Calculated properties

Crystal  Symmetry  System  Method  Remark  Result
BaSrFe2S6  Fm-3m  -  HSE06  doubtful  volume 21.3 Å³ per atom
Y₆WO₁₂  R3̄, #148  +3% biaxial strain in the (11-20) plane  r2SCAN  without LO-TO splitting  top optical phonon 772 cm⁻¹
ordered Rb₀.₅K₀.₅ZnAs  P3̄m1, #164  -  vdW-DF3-opt2  -  calculated band gap 0.22 eV
HfZnNi  I4mm, #107  -  r2SCAN  -  energy of formation -0.27 eV per atom
ordered Sn₀.₁Ge₀.₃Si₀.₆  R3m, #160  +2.4% biaxial strain in the (0001) plane  r2SCAN  -  lattice constant a 4.069 Å; lattice constant c 48.34 Å; density 3.629 g/cm³; mean distance to the nearest neighbour 2.407 Å; shortest distance from Si to its first shell of neighbours 2.349 Å; longest distance from Si to its first shell of neighbours 2.537 Å
L12 Ni₃Pd  -  -  SevenNet-0 (machine-learned potential)  -  volume 12.1 Å³ per atom
Ti3Pt  Pm-3n  +2% biaxial strain in the (111) plane, other dimensions held  MEAM (force field)  without LO-TO splitting  top optical phonon 352 cm⁻¹
CsIBr₂  R3̄m, #166  -  PBEsol+D4  -  volume 36.6 Å³ per atom
Si₆GeCSn₄  C2, #5  -  PET-OMat-S (machine-learned potential)  -  shear modulus (Hill average) 38.85 GPa; Young's modulus (Hill average) 98.08 GPa; highest zone-centre vibration of the computed cell 578.5 cm⁻¹; energy of mixing from Si3GeSn2 and Si3CSn2 in the Imm2 structure -29.48 meV/atom; Poisson's ratio (Hill average) 0.262; longitudinal speed of sound in a polycrystal 5.267 km/s
BaAu₂  P6/mmm, #191  -  LDA  -  energy of formation -0.65 eV per atom
Mo₂PtAg  Pmm2, #25  -  HSE06  -  calculated band gap 0.00 eV
NiCuAl  Amm2  on the lattice of NiCuGa  PBEsol  -  lowest optical phonon at the zone centre (negative if imaginary) 83.64 cm⁻¹